DFT results

According to DFT-r2SCAN, Sc6CrS8 [I4/mmm] has a ħω_p of 4.29 eV, a Fermi velocity vF (rms) of 6.71 ×10⁵ m/s, a ρ0λ product of 18.9 ×10⁻¹⁶ Ω m², a minimum unscreened plasma frequency of 4.26 eV, a maximum Drude plasma frequency of 4.30 eV and a resistivity scaling figure of merit ρλ for the best axis of 18.8 ×10⁻¹⁶ Ω m².